1. Fe1 Pd9 Ti2 (#123), +3% shear strain between [001] and [100]: HSE12s magnetic moment 0.4 μB per atom
2. BiFeO3 (P4mm), +3% uniaxial strain along [100], other dimensions held: rev-vdW-DF2 magnetic moment 0.0 μB per atom; vs measured: BiFeO3 (perovskite): saturation moment per atom = 0.01 μB (in a saturating field, 5 K, weak ferromagnetism of canted antiferromagnet, epitaxial film, SQUID magnetometry)
3. Eu1 La1 Mg2 (#225): GGA-PBEsol magnetic moment 1.8 μB per atom
4. Au3 Ga1 Mn1 (#11), spins ferromagnetic: GGA-PBEsol magnetic moment 0.8 μB per atom